Calculations on the reaction MoH2(NH3)Cp2* → MoH(NH3)Cp2* + H* on Mo/N-terminated β-Mo2N(001) with r²SCAN+rVV10//rev-vdW-DF2 (remark: the same calculation in rev-vdW-DF2 missed its lab check; an adsorbate's ring lies on the surface, and has nearly left its metal; the barrier may be far too high, as the path may not begin at the reactant's lowest pose) yield an activation energy from the adsorbed reactant of 0.88 eV.
With optB88-vdW//rev-vdW-DF2, we obtain for Rh(cod)(Cp)* → Rh(cyclo[CH2CH2CHCHCH2CHCHCH])(Cp)* + H* on Rh(211) (cod: 1,5-cyclooctadiene) (remark: the same calculation in rev-vdW-DF2 missed its lab check; an adsorbate's ring lies on the surface, and has nearly left its metal) an activation energy from the adsorbed reactant of 0.51 eV.
Calculations on the reaction RuCp2* → Ru(Cp)* + (Cp)* on Al-terminated RuAl(100) precovered with 3.1 CH3CH(CH2)CH3 per nm² (1.61 nm² cell) with RPBE//rev-vdW-DF2 (remark: DFT didn't follow the whole path; the reactant is unbound in this method, so this means little) yield an activation energy from the adsorbed reactant of 3.34 eV.
With RPBE//rev-vdW-DF2, we obtain for the reaction HCl* → Cl* + H* on Si-terminated IrSi(011) (axes b < a < c) precovered with 5.1 OH per nm² (1.57 nm² cell) an activation energy from the adsorbed reactant of 0.34 eV, a reverse activation energy relative to the separately adsorbed products of 0.67 eV and a difference in gas-referenced transition-state energy between the covered and clean surfaces (covered − clean) of 0.09 eV.